* Si2H6* → 2 SiH3* at the Si-terminated tetragonal WSi2(112) surface covered beforehand by 12.9 O per square nanometre, 1.24 nm² cell: RPBE//rev-vdW-DF2 (remark: the surface itself rearranges; may include a further rebuilding of the surface; only an estimate, as no saddle converged) ETS − E(separately adsorbed products) 2.55 eV, ETS − E(gas-phase reactant) 3.24 eV
* the reaction CHCCHCC* → CHCC* + CHC* on Al/Ir-terminated IrAl(110) precovered with 15.6 Al per nm², 1.02 nm² cell: RPBE//rev-vdW-DF2 (remark: the surface itself rearranges; the barrier may be too high, as the path starts above the reactants' lowest state; the products may have a lower form, or attract) ETS − E(separately adsorbed products) 0.71 eV
* the reaction SiH2Cl2* → SiH2Cl* + Cl* on Ni/Si-terminated NiSi(111) precovered with 1.9 (Cp) per nm², 1.54 nm² cell: RPBE//rev-vdW-DF2 (remark: getting through the layer probably has a higher barrier; only an estimate, as no saddle converged) ETS − E(separately adsorbed products) 1.60 eV, ETS − E(gas-phase reactant) 0.43 eV
* loss of one H atom from adsorbed Si2H6 to the Mo(321) surface, leaving SiH3SiH2* and H*, at a fluorine precoverage of 10.8 atoms per nm², 1.11 nm² cell: r2SCAN+rVV10//rev-vdW-DF2 (remark: the same calculation in rev-vdW-DF2 missed its lab check on clean surfaces' barriers; an adsorbed state may be short-lived; the saddle is mainly another motion than the bond's breaking; the top lies below the separated reactants or products) ETS − E(separately adsorbed products) -0.02 eV